{"compound": "Na2PtCuAl4Ge2", "space_group": "P4/nmm", "method": "r2SCAN meta-GGA", "V/N [A^3/atom]": 18.1}
{"compound": "ErZnGa", "space_group": "P63mc", "method": "r2SCAN meta-GGA", "average energy of a set of vacancies [eV]": 2.17}
{"compound": "Mg5RhPd5Bi", "space_group": "Pmmm, #47", "method": "r2SCAN meta-GGA", "net magnetic moment μ [μB per atom]": 0.00}
{"compound": "Ca3CdO4", "space_group": "Pm-3m, #221", "method": "HSE06 hybrid DFT", "calculated energy band gap [eV]": 2.63}
{"compound": "TiVSb4", "space_group": "P2/m", "system": "(20-1) surface", "method": "r2SCAN meta-GGA", "surface energy γ [J m-2]": 0.86}
{"compound": "Ta5Ru14Sn9", "space_group": "I4/mmm, #139", "method": "r2SCAN meta-GGA", "V/N [A^3/atom]": 16.2}
{"compound": "Ti3N2S3", "space_group": "Cmcm, #63", "method": "HSE06 hybrid DFT", "calculated minimum direct band gap [eV]": 2.22, "ρ [g/cm³]": 2.45, "formation energy ΔEcp relative to the most competing phases [meV/atom]": 255}
{"compound": "Cu2NiAlS4", "space_group": "I-4, #82", "method": "r2SCAN meta-GGA", "maximum local magnetic moment [Bohr magnetons]": 1.31, "magnetisation μ0M [T]": 0.00, "magnetic energy difference ΔE = E_other − EFM (lowest-energy other order) [meV per magnetic atom]": -59}
{"compound": "Ba4Ti2Nb4O13", "space_group": "Fmm2, #42", "method": "r2SCAN meta-GGA", "incompressibility [GPa]": 141}
{"compound": "Li2Mg3Ni (10-11) surface", "space_group": "P-3m1, #164", "system": "without spin polarization", "method": "r2SCAN meta-GGA", "surface energy γ [J m-2]": 0.80}
{"compound": "ScRh2Sb (2 1 3) surface", "space_group": "I4/mmm, #139", "method": "r2SCAN meta-GGA", "vacuum work function [eV]": 3.56}
{"compound": "SrLa2Te4", "space_group": "I-42d, #122", "method": "r²SCAN+rVV10", "net magnetic moment μ [μB per atom]": 0.00}
{"compound": "Cs3Li2CuTe3 (0 0 1) surface", "space_group": "P-1, #2", "method": "HSE06, as a correction to r²SCAN+rVV10", "ionization energy I from DFT-HSE06 [eV]": 2.67, "EA (HSE06, most stable surface) [eV]": 0.10}
{"compound": "Ta2Mo2O11", "space_group": "C2/m", "method": "G0W0 with spin-orbit coupling", "calculated energy band gap [eV]": 3.04}
{"compound": "Zn7Ge(SH)8Cl8", "space_group": "P1, #1", "method": "derived from HSE06, and from the study of self-trapping (r²SCAN, with the carrier's self-interaction removed), with any spin-orbit correction", "calculated separation of the self-trapped hole level from the CBM (any SOC correction included in the gap) [eV]": 1.92}
{"compound": "WPN", "space_group": "P6_3mc, #186", "method": "HSE06 hybrid DFT", "net magnetic moment μ [μB per atom]": 0.00}